Ba3Ta6Si4O26 in P-62m was studied in r2SCAN (remark: signs depend on the cell's orientation), where its piezoelectric strain constant d11 equals -3.3 pC/N.
Within r2SCAN, BiGeF7 in P21 (remark: signs depend on the cell's orientation) is found to have a piezoelectric strain constant d34 of -4.0 pC/N and a piezoelectric strain constant d36 of -2.6 pC/N.
Within r2SCAN, InGa2N3 in Cc (remark: signs depend on the cell's orientation) is found to have a piezoelectric strain constant d31 of 1.1 pC/N, a piezoelectric strain constant d32 of 1.0 pC/N, a piezoelectric strain constant d33 of -2.3 pC/N and a piezoelectric strain constant d35 of -0.4 pC/N.
Cu2CdSiTe2S2 in Fmm2 was studied in r2SCAN (remark: signs depend on the cell's orientation), where its piezoelectric strain constant d15 equals -5.4 pC/N, its piezoelectric strain constant d24 equals 6.4 pC/N, its piezoelectric strain constant d31 equals -2.4 pC/N, its piezoelectric strain constant d32 equals -0.4 pC/N and its piezoelectric strain constant d33 equals 4.4 pC/N.